Calculated properties

Q: What does DFT-PBE give for a neutral In-on-As antisite (site 1 of 2) in In2AsSb in R3m (32-atom cell, from the pure elements) (remark: doubtful: it includes the strain energy of another functional's geometry)?
A: The formation energy E_f is 1.8 eV.

Q: What does MS2 give for orthorhombic TiPdSi₂ in Pmc2₁, #26?
A: The density of electronic states g(E) within roughly 0.2 eV on either side of the Fermi level is 0.381 states/eV per atom.

Q: What does DFT-PBE give for the rhombohedral AgCu₃O₂ (0001) surface in R3̄m, #166 (9.4 Å thin film)?
A: The surface energy is 0.2 J m-2.

Task: estimate the WC result for the orthorhombic InGaS₂ (100) surface in Pmn2₁, #31 (5.7 Å thin film) (remark: doubtful: it includes the strain energy of another functional's geometry).
Answer: surface energy 0.8 J m-2

Task: estimate the PW91 result for triclinic Y₂Sc₄AlInN₈ in P1̄, #2.
Answer: hole eff. mass (directional harmonic avg.) 0.499 m_0

Task: estimate the DFT-PBEsol result for NaLiTa2O6 in R3.
Answer: atomic volume 12 Å^3/atom

Q: What does DFT (LDA) give for a neutral Sc vacancy defect in tetragonal ScAlN₂ in P4/mmm, #123 (supercell of 32 atoms) (remark: doubtful)?
A: The net spin magnetisation per cell is 0.490 Bohr magnetons and the maximum local spin moment is 0.119 Bohr magnetons.

Q: What does DFT-PBE give for the hexagonal diamond silicon (101̄0) surface in P6₃/mmc, #194 (H-terminated 13.3 Å slab)?
A: The conduction band minimum below the vacuum level is 3.7 eV.

Q: What does DFT (LDA) give for monoclinic Li₂N₂S₅O in C2, #5 (remark: doubtful: the cell and its end members may not have kept one structure)?
A: The mixing energy relative to LiNO₃ and LiNS₃ in the R3̄c structure is 46.00 meV per atom.

Task: estimate the DFT-PBEsol result for neutral antisite Zn on the S sublattice in tetragonal CdZnS₂ in P4̄m2, #115 (supercell of 32 atoms).
Answer: mean outward displacement of first-shell atoms from the defect site 0.036 Å and greatest distance moved by any host atom 0.611 Å

Q: What does DFT-PBEsol give for Se substituting for N in Ca4In2N in I41/amd (1 in 4)?
A: The unit-cell edge length a is 4.954 Å, the cell parameter along the c axis is 29.11 Å, the mean distance between the dopant and its 6 nearest neighbours is 2.744 Å and the atomic volume change ΔΩ/Ω0 is 5.638 %.

Q: What does DFT (r2SCAN) give for a 2D form of InAlSe₂?
A: The computed Eg is 2.1 eV.

Q: What does DFT-PBE give for a thin (112̄0)-oriented layer of HfAl (around 8 angstroms thick, outermost aluminum swapped out for lutetium)?
A: The workfunction is 3.1 eV.

Q: What does DFT (r2SCAN) give for BaCuSbF in P4/nmm?
A: The density of electronic states g(E) within roughly 0.2 eV on either side of the Fermi level is 0.345 states/eV per atom.

Task: estimate the optB88-vdW result for NbWS2Te2 in P-6m2.
Answer: density of electronic states g(E) within roughly 0.4 eV on either side of the Fermi level 0.530 states/eV per atom

Task: estimate the revPBE result for the monoclinic CoPdSi₂ (001) surface in P2₁, #4 (9.2 Å thin film).
Answer: workfunction 4.5 eV